Compound, System, Method, Remark, Initial-state O 1s core-level binding energy shift relative to the O average in the defect-free film [eV], Initial-state oxygen 1s core-electron binding energy minus that of the same atom without the defect [eV]
amorphous InGaZnO4, "O atom (bonded to 1 In, 1 Ga and 1 Zn; 1.75 Å from the defect) at an O vacancy holding two H (charge 0; as one H on metal and a hydroxyl; the missing O was bonded to 3 In; nearest metals In at 2.0 Å, In at 2.1 Å, In at 2.3 Å, Zn at 3.0 Å and Zn at 3.2 Å)", DFT (r2SCAN), not checked against measurements; a learned potential made the glass; it may ionize in a larger cell; includes a lasting rearrangement of the glass; with the core hole its sign may differ, 0.16, 0.64